First-principles data

Calculations on the N–N complex (N_O–N_O) in beta-gallium oxide (charge +2, at a 3-fold site of O, Ci symmetry, atom: the other of the defect's two N, with 1 N and 2 Ga as neighbours) with DFT-r2SCAN yield an on-site force constant along the stiffest axis (all other atoms fixed) of 65.5 eV/Å², an on-site force constant along the intermediate principal axis (all other atoms fixed) of 21.0 eV/Å² and an on-site IFC (softest axis, other atoms fixed) of 8.69 eV/Å².